Simulation summary

Formula	Space group	Case	Method	Remark	Result
Ca2GeSiN4	I-4, No. 82	self-trapped hole (STH)	DFT (r2SCAN)	-	trapping energy 0.23 eV; level above valence band 0.89 eV; distortion energy 0.66 eV
GaCuOS	P21/c, No. 14	self-localized electron	DFT (r2SCAN)	no self-trapped carrier was found	trapping energy 0.00 eV
K8At5Br3	R-3m, No. 166	self-localized electron	r²SCAN+rVV10	no self-trapped carrier was found	trapping energy 0.00 eV
SnAg2BaSe4	I222, No. 23	self-trapped hole (STH)	r²SCAN+rVV10	no self-trapped carrier was found	trapping energy 0.00 eV
C2H5NaO6P2Zn	P21/c	self-trapped hole	r²SCAN+rVV10	-	trapping energy 1.23 eV; level above valence band 3.02 eV; distortion energy 1.79 eV
α-GaTe	-	self-localized electron	r²SCAN+rVV10	no self-trapped carrier was found	trapping energy 0.00 eV
Zn3TeS2	Cc, No. 9	self-localized electron	DFT (r2SCAN)	no self-trapped carrier was found	trapping energy 0.00 eV
LaSbO4	P21/c	self-trapped hole	DFT (r2SCAN)	-	trapping energy 0.83 eV; level above valence band 2.39 eV; distortion energy 1.56 eV
Ba2CaPd3O6	Fmmm	self-trapped electron	DFT (r2SCAN)	-	trapping energy 0.82 eV; level below conduction band 1.77 eV; distortion energy 0.95 eV; hopping barrier 0.36 eV
double perovskite MoZnBa2O6	-	self-trapped hole (STH)	DFT (r2SCAN)	-	trapping energy 0.49 eV; level above valence band 1.60 eV; distortion energy 1.11 eV; hopping barrier 0.19 eV
BaP4Te2	Pnma, No. 62	self-localized electron	r²SCAN+rVV10	no self-trapped carrier was found	trapping energy 0.00 eV
defect chalcopyrite Al2ZnTe4	-	self-localized electron	r²SCAN+rVV10	no self-trapped carrier was found	trapping energy 0.00 eV